Computed values

Crystal	Space group	Theory	Result
monoclinic Tl3La2BiTe6	C2/m	r2SCAN+rVV10	mean energy of the filled tellurium 5p states measured from the valence band edge -2.11 eV
Ti4VCo3	Pmmm	r²SCAN	average Bader volume per Ti atom 10.6 Å³; average Bader volume per V atom 15.6 Å³; average Bader volume per Co atom 17.7 Å³
tetragonal LaYCu2As4	P4mm	r²SCAN	mean imaginary part of the interband dielectric function from 800 to 2500 nm 14
orthorhombic Cs2CO3 (cesium carbonate)	Pnma	r²SCAN	energy spacing of the two uppermost valence bands 0.00 eV
orthorhombic NaCuNpTe3	Cmcm	HSE06	calculated smallest direct gap 1.25 eV
orthorhombic SrMg6Ag6	Immm	r²SCAN	nearest-neighbour spacing d(Ag–Ag) 2.79 angstrom; nearest-neighbour bond length d(Mg–Ag) 2.83 angstrom; nearest-neighbour spacing d(Mg–Mg) 2.95 angstrom; nearest-neighbour bond length d(Sr–Mg) 3.35 angstrom
rhombohedral Bi2GeSe4	R-3m	r2SCAN + SOC	spin splitting of the valence band 0.00 meV; valence-band spin-splitting coefficient α 0.00 eV Å; CB spin splitting 0.00 meV; spin-splitting coefficient α_CB 0.00 eV Å
trigonal Sr3YFe2O9	P-3m1	r2SCAN+U	heat of formation -2.51 eV/atom